With r2SCAN+rVV10, we obtain for NbAs(001) on SrMg2N2(10-11) a shortest distance across of 2.80 Å and an interface dipole of 1.54 eV.

Calculations on LaRhPdAu [Pmmm] with r²SCAN yield a quadrupole coupling size (Au) of 277 MHz and a highest NQR line (Au) of 139 MHz.

With r2SCAN+rVV10, we obtain for Ba3Sr2Bi3 [P63/mcm] a nearest neighbours (Ba–Bi) of 3.46 Å and a nearest neighbours (Sr–Bi) of 3.62 Å.

Calculations on Ba2ZnN2(110) on Zn2SnO4(001) [spinel (100)] with r2SCAN+rVV10 yield an interface dipole of -0.63 eV.

With r²SCAN, we obtain for the 197Au Mössbauer spectrum of Ag3AuSeS [I213] a quadrupole splitting (Au) of -4.56 mm/s, a field gradient Vzz (Au) of -43.0 ×10²¹ V/m² and a field gradient's asymmetry (Au) of 0.00.

Calculations on La(CO3)(OH) [P212121] (at 300 K) with r²SCAN yield a lattice thermal conductivity within one 100 nm grain (a) of 2.2 W/(m K) and a lattice thermal conductivity within one 100 nm grain (b) of 1.6 W/(m K).

With r²SCAN, we obtain for LaMg2AgAu4 [R-3m] a field gradient Vzz (Ag) of 0.30 ×10²¹ V/m².

Calculations on Er5Si3/GaN(0001) with r²SCAN yield an interface energy of -0.01 J/m².

Calculations on Ca8ZnAl2 [C2/m] with r²SCAN yield a quadrupole coupling size (Al) of 4.58 MHz and a highest NQR line (Al) of 1.25 MHz.

Calculations on V on Sn's site in Cu6Zn3Sn3Se4S8 [Cm] (site 2a at 0.67 0 0.84) with HSE06 yield a transition level above valence band (0/-1) of 0.19 eV and a transition level below conduction band (0/-1) of 0.73 eV.

Calculations on NbN/Ge(100) with r²SCAN yield an interface energy of 1.56 J/m².

Calculations on K6CdF12 [R-3] with HSE06 yield a sizes of the largest moments within atomic spheres (F) of 0.49 μB and a sizes of the largest moments within atomic spheres (Cd) of 0.21 μB.

Calculations on an amorphous Sc0.7Si0.3O1.65 gate dielectric on GaN with r²SCAN (remark: a learned potential made the glass) yield an insulator density of 3.206 g/cm³ and an insulator's optical permittivity of 3.405.

Calculations on interstitial oxygen in PbSb2O6-type CaSb2O6 (in the growth that favours it most) with r2SCAN with HSE06 band edges yield a formation energy with Fermi level at valence band top (charge +2) of 0.68 eV and a formation energy with Fermi level at valence band top (charge +1) of 1.28 eV.

With r²SCAN, we obtain for Ba6CuAg [P-31c] a magnetic moment of 0.1 μB per atom.

With HSE06, we obtain for a fluorine dopant on a tellurium site in BiSb7Te12 [C2/m] (site 8j at 0.03 0.38 0.35) (remark: further charges may be stable) a transition level above valence band (+1/-1) of 0.44 eV and a transition level below conduction band (+1/-1) of 0.04 eV.

Calculations on Ni2IrZnB [P4/mmm] with r²SCAN yield a field gradient Vzz (Ir) of -27.4 ×10²¹ V/m² and a field gradient's asymmetry (Ir) of 0.00.

With r2SCAN + SOC, we obtain for La12Co6In [Im-3] a magnetic anisotropy constant of 0.0079 MJ/m³ and a magnetic anisotropy energy of 0.0043 meV per magnetic atom.

Calculations on an antimony dopant on a molybdenum site in 2H-MoS2 with DD-RSH-CAM (remark: further charges may be stable) yield a transition level above valence band (0/-1) of 0.27 eV and a transition level below conduction band (0/-1) of 1.08 eV.

Calculations on BaPtZnSn2 [P4/nmm] with r²SCAN yield a field gradient Vzz (Pt) of -8.02 ×10²¹ V/m² and a field gradient's asymmetry (Pt) of 0.00.

With r²SCAN, we obtain for RaFeAsO [P4/nmm] a mean Bader basin volume (Ra) of 31.8 Å³, a mean Bader basin volume (Fe) of 14.7 Å³, a mean Bader basin volume (As) of 32.3 Å³ and a mean Bader basin volume (O) of 16.5 Å³.

Calculations on Ba2AuS3 [Immm] with r2SCAN+rVV10 yield a field gradient Vzz (Au) of 31.3 ×10²¹ V/m² and a field gradient's asymmetry (Au) of 0.59.

Calculations on IrAsS [Pmn21] with r²SCAN yield a field gradient Vzz (Ir) of 6.48 ×10²¹ V/m², a field gradient's asymmetry (Ir) of 0.31, a quadrupole coupling size (Ir) of 128 MHz and a highest NQR line (Ir) of 64.9 MHz.

With r2SCAN + SOC, we obtain for Ag2Cr3SbS8 [R-3m] an orbital moments (spins along c, Cr) of -0.019 μB and an orbital moments (spins along a, Cr) of -0.019 μB.

Calculations on GeSi2O6 [C2/c] (at 600 K) with r²SCAN yield a lattice thermal conductivity of 3.3 W/(m K), an isotopically pure lattice thermal conductivity of 3.3 W/(m K), a lattice thermal conductivity in 100 nm grains of 3.0 W/(m K), a lattice thermal diffusivity of 1.3 mm²/s and a heat capacity weighted anharmonic linewidth percent of frequency of 3.5.

With r2SCAN with HSE06 band edges, we obtain for a niobium dopant on a uranium site in PbUO2(SeO3)2 [Pmc21] (in the growth that favours it most) a formation energy with Fermi level at valence band top (charge 0) of 2.48 eV and a formation energy with Fermi level at valence band top (charge -1) of 3.74 eV.

With HSE06 + SOC, we obtain for conduction electrons in rhombohedral Sb2Te3 [R-3m] a highest power factor over relaxation time (300 K) of 12 ×10¹⁰ W/(m K² s), a highest power factor over relaxation time (600 K) of 41 ×10¹⁰ W/(m K² s) and a highest power factor over relaxation time (900 K) of 81 ×10¹⁰ W/(m K² s).

With r2SCAN+rVV10 shifted to the HSE06 gap, we obtain for Pb2Cu2Cl7 [C2/m] a refractive index at 589 nm of 1.32.

With r2SCAN+rVV10 with HSE06 band edges, we obtain for a LaMg2(111)/6H SiC(0001)B stack (remark: this method failed a lab check: a barrier's change between two metals on one substrate) an electron barrier of 2.04 eV and a hole barrier of 0.88 eV.

Calculations on Ba5Sb [P4/mmm] with r²SCAN yield a volume of 59 Å³ per atom.

Calculations on Ag4HgGe2S7 [Cc] with r²SCAN yield a rms displacement along one axis at 0 K (Ag) of 0.058 Å, a rms displacement along one axis at 0 K (Hg) of 0.050 Å, a rms displacement along one axis at 0 K (Ge) of 0.043 Å and a rms displacement along one axis at 0 K (S) of 0.056 Å.

With r²SCAN, we obtain for La2AlSi [P21/m] a mean Bader charge (La) of 1.22 e, a mean Bader charge (Al) of -0.28 e and a mean Bader charge (Si) of -2.15 e.